Simulation summary

1. diamond-cubic Ge in Fd-3m, Ga on Ge's site next to S on Ge's site, at the measured lattice, charge 0, spin 1/2, about C3v symmetry, nucleus: Ge with 4 Ge at 2.45 Å, 7.94 Å from the atom with the most spin, mean of 6 alike: PBEsol on HSE06 geometries (remark: the cell is far too small for this state; sensitive to the k-mesh) spin density integrated over the atom's Voronoi cell 0.009 electrons